| formula | symmetry | theory | hyperbolic spectral bandwidth Δ(ħω) [eV] | mean ε2 over 800–2500 nm (interband only, no Drude term) |
|---|---|---|---|---|
| Ni2RhBi4 | C2/m | DFT (r2SCAN) | 0.00 | 50 |
| AgGa2 | P4/mmm | DFT (r2SCAN) | 0.00 | 34 |
| Ti6ZnIn | P4/mmm | DFT (r2SCAN) | 0.00 | 45 |
| trigonal AgInZn | P3m1, No. 156 | DFT (r2SCAN) | 0.00 | 42 |